1. NaZnGaBr4 (P21/m): r2SCAN+rVV10 shifted to the HSE06 gap refractive index n along [010] at λ = 589 nm 2.00, 589 nm refractive index along an indicatrix axis inclined at 8° to a 2.07, index of refraction at 589 nm almost perpendicular to the ab-plane 2.12
2. CdZnAsBr (R3m, #160): HSE06 computed lowest direct bandgap 0.37 eV, computed band gap in the presence of spin-orbit coupling 0.26 eV, computed SOC-corrected minimum direct gap 0.26 eV
3. Sr2Ir2In (Immm, #71): r²SCAN Drude plasma frequency 3.58 eV, √⟨v_F²⟩ 5.83 ×10⁵ m/s, electrical resistivity times electron MFP 24.0 ×10⁻¹⁶ Ω m², ωp,min 2.40 eV, highest plasma frequency ωp in any direction 4.08 eV, ρ0λ along the best axis 19.2 ×10⁻¹⁶ Ω m²
4. Y2TaNbGe2 (P-4m2): r²SCAN absolute local spin moment on Y including SOC 0.22 μB, net spin moment with SOC 1.30 μB per formula unit
5. MgPdPtZn (F-43m, #216): r²SCAN average Bader volume of Mg 5.0 Å³, average Bader volume of Pd 18.9 Å³, average Bader volume of Pt 23.2 Å³, average Bader volume of Zn 11.5 Å³
6. La3RhAg (Pnma, #62): r²SCAN DOS(EF) 0.90 per eV per atom
7. VWC (P3m1, #156): r²SCAN imaginary part of the interband dielectric function at 0.5 eV 29, imaginary part of the interband dielectric function at 0.75 eV 24, imaginary part of the interband dielectric function at 1 eV 32, imaginary part of the interband dielectric function at 1.25 eV 39, imaginary part of the interband dielectric function at 1.5 eV 26, imaginary part of the interband dielectric function at 2 eV 21
8. Y2Zn3 (Cmcm, #63): r²SCAN bulk modulus 69 GPa
9. BaBiO2F (P21/m, #11): r²SCAN Ba 5p orbital occupancy per atom 5.9, VBM-referenced center of mass of the occupied Ba 5p partial DOS -10.48 eV, Bi 6s orbital occupancy per atom 1.6, VBM-referenced center of mass of the occupied Bi 6s partial DOS -8.16 eV, Bi 6p orbital occupancy per atom 1.5, VBM-referenced center of mass of the occupied Bi 6p partial DOS -2.83 eV
10. C12H12Cl2CuN4O10 (P-1, #2): r2SCAN+rVV10 E_above_hull 565 meV atom⁻¹, E_coh per atom 4.48 eV/atom, D_calc 1.99 g cm⁻³
11. α-LiAlO2 (R-3m, #166): r2SCAN shifted to the HSE06 gap long-wavelength refractive index 1.67, high-frequency dielectric constant 2.80, index of refraction at 589 nm 1.68, birefringence Δn at long wavelengths 0.020, birefringence value (Δn) at λ = 589 nm 0.020, constringence 89 [experimental value: LiAlO2 (orthorhombic, Pna21): refractive index 1.615 (at 589 nm, greatest principal value)]
12. Sr2Pd12Sb7 (P-3, #147): r²SCAN average Bader volume of Sr 18.8 Å³, average Bader volume of Pd 19.4 Å³, average Bader volume of Sb 21.5 Å³